Calculated properties

* IrCl(CO)3* on Si-terminated IrSi(011) (b < a < c) at a preadsorbed I coverage of 7.6 nm⁻², periodic surface cell of 1.57 square nanometres: optB88-vdW//rev-vdW-DF2 (remark: a rough estimate, and no saddle) energy for the molecule to squeeze through the adlayer, with the gas-phase molecule as zero 1.69 eV
* Al(CH3)3 adsorbed on Al-terminated γ-TiAl(110) precovered with 3.7 CH3CH(CH3)O per nm², periodic surface cell of 1.37 square nanometres: optB88-vdW//rev-vdW-DF2 (remark: the search may have missed a lower arrangement of the layer; a rough estimate, and no saddle) energy for the molecule to squeeze through the adlayer, with the gas-phase molecule as zero -0.04 eV
* SiH2Cl2/TaSi2(10-12) (Si termination, N(CH3)2 precoverage 3.9 nm⁻²), periodic surface cell of 1.53 square nanometres: r²SCAN+rVV10//rev-vdW-DF2 (remark: a rough estimate, and no saddle) energy for the molecule to squeeze through the adlayer, with the gas-phase molecule as zero 0.37 eV
* SiH3N(CH3)2 adsorbed on Si-terminated Mo3Si(110) precovered with 7.4 Br per nm², periodic surface cell of 1.35 square nanometres: rev-vdW-DF2 (remark: a rough estimate, and no saddle; the path's top lies elsewhere) energy for the molecule to squeeze through the adlayer, with the gas-phase molecule as zero 0.72 eV
* Ir(CH2CHCH2)3 adsorbed on CH2CHCH2-precovered Ir(211) with 2.2 CH2CHCH2 per nm², periodic surface cell of 1.82 square nanometres: RPBE//rev-vdW-DF2 (remark: a rough estimate, and no saddle; the path's top lies elsewhere) energy for the molecule to squeeze through the adlayer, with the gas-phase molecule as zero 3.89 eV
* Ni(CH2CHCH2)2 adsorbed on Ni-terminated δ-Ni2Si(100) (axes b < a < c) precovered with 6.7 CH3 per nm², 1.05 nm² cell: r²SCAN+rVV10//rev-vdW-DF2 (remark: a rough estimate, and no saddle; the path's top lies elsewhere) energy for the molecule to squeeze through the adlayer, with the gas-phase molecule as zero 0.68 eV
* Al(CH3)3 adsorbed on N(CH3)2-precovered Mo(321) with 3.6 N(CH3)2 per nm², periodic surface cell of 1.11 square nanometres: r²SCAN+rVV10//rev-vdW-DF2 (remark: a rough estimate, and no saddle) energy for the molecule to squeeze through the adlayer, with the gas-phase molecule as zero 0.27 eV